Simulation summary

[DFT-r2SCAN] trigonal silver fulminate (AgNCO), Hg-on-Ag substitution (Hg(Ag)), 1 in 6: cell parameter along the c axis = 5.718 angstrom, mean dopant-site bond length (CN = 2) = 2.798 angstrom, change in average atomic volume = -0.377 %
[DFT-HSE06] InGaS₃ (space group P6₁), Ir-on-In substitution (Ir(In)), 1 in 6: cell parameter along the c axis = 17.97 angstrom, mean dopant-site bond length (CN = 5) = 2.341 angstrom, change in average atomic volume = -1.279 %
[DFT-r2SCAN] Pd₂Si (space group P31m), Bi-on-Pd substitution (Bi(Pd)) (4-fold site), 1 in 18: cell parameter along the c axis = 3.481 angstrom, mean dopant-site bond length (CN = 4) = 2.836 angstrom, change in average atomic volume = 6.020 %
[DFT-r2SCAN] Cd4MnS4Se (space group I-4), P substituting for S, 25% P: cell parameter along the c axis = 5.822 angstrom, mean dopant-site bond length (CN = 4) = 2.473 angstrom, change in average atomic volume = -1.321 %
[DFT-r2SCAN] tetragonal BaMoO₄, Pb-on-Mo substitution (Pb(Mo)), 1 in 4: cell parameter along the c axis = 12.69 angstrom, mean dopant-site bond length (CN = 4) = 2.101 angstrom, change in average atomic volume = 3.304 %
[DFT-r2SCAN] BaSb2B2O7 (space group R32), Zn substituting for B, 1 in 6: cell parameter along the c axis = 22.57 angstrom, mean dopant-site bond length (CN = 4) = 1.927 angstrom, change in average atomic volume = 2.519 %
[DFT-HSE06] α-quartz SiO₂ (space group P3₂21), Be-on-Si substitution (Be(Si)), 1 in 9: cell parameter along the c axis = 5.375 angstrom, mean dopant-site bond length (CN = 4) = 1.584 angstrom, change in average atomic volume = 2.569 %
[DFT-r2SCAN] Ga₂SbBi (space group P-4m2), Sn-on-Bi substitution (Sn(Bi)), 1 in 8 (remark: doubtful): cell parameter along the c axis = 6.281 angstrom